First-principles data

Ag2CdSnTe2Se2 in C2 / r2SCAN+rVV10 / volumetric mass density 5.88 g/cc / energy above the lowest-energy combination of other phases 42 meV per atom / cohesive energy 2.99 eV atom⁻¹